First-principles data

hexagonal MgB2; DFT (PBEsol); resistivity times mean free path, ρλ (in the basal plane): 8.390 10⁻¹⁶ Ω m²; resistivity times mean free path, ρλ (along c): 10.49 10⁻¹⁶ Ω m²
NiAs-type VP [P63/mmc]; DFT (PBEsol); lattice constant a: 3.083 Å; lattice constant c: 6.251 Å; density: 5.286 g/cm³; mean distance to the nearest neighbour: 2.369 Å; vs expt.: a = 3.178, c = 6.222 Å (anti-NiAs type, 298 K), density 4.7 g/cm³ (hexagonal)